First-principles data

Task: estimate the PET-MAD-S 1.6 (machine-learned potential) result for Ti₅In₃ (Cmmm, orthorhombic) (remark: without LO-TO splitting).
Answer: highest zone-center phonon 252 cm-1

Task: estimate the PET-MAD-S 1.6+D3(BJ) (machine-learned potential) result for In7NP6 (I-4m2) (remark: without LO-TO splitting).
Answer: highest zone-center phonon 427 cm-1

Q: What does PET-MAD-S 1.6 (machine-learned potential) give for LiBGeS₄ (I-4, tetragonal) (remark: without LO-TO splitting)?
A: The highest zone-center phonon is 648 cm-1.

Task: estimate the rVV10 result for C₄H₁₀F₄SnS₂ (P2₁/c, monoclinic) (remark: without LO-TO splitting).
Answer: highest zone-center phonon 3094 cm-1

Task: estimate the rev-vdW-DF2 result for In₂S₂Se (R-3m, rhombohedral) (remark: without LO-TO splitting).
Answer: highest zone-center phonon 273 cm-1

Q: What does DFT-PBEsol give for TiNbGa₂As₂ (P4mm, tetragonal) (remark: without LO-TO splitting)?
A: The highest zone-center phonon is 277 cm-1.

Q: What does PET-OMat-S (machine-learned potential) give for CaPdAl₄ (Cmcm, orthorhombic) (remark: without LO-TO splitting)?
A: The highest zone-center phonon is 352 cm-1.

Q: What does hybrid DFT (HSE06) give for Zr₂MnIr₂NiAl₂ (P-4m2, tetragonal) (remark: without LO-TO splitting)?
A: The highest zone-center phonon is 350 cm-1.